DFT results

Crystal & Space group & Method & m$_e$* [m₀] \\
\hline
orthorhombic CsK$_2$AgCl$_4$ & #63 & r2SCAN+rVV10 & 0.53 \\
triclinic Rb$_2$CdCr$_2$O$_8$·2H$_2$O & #2 & r²SCAN & 5.40 \\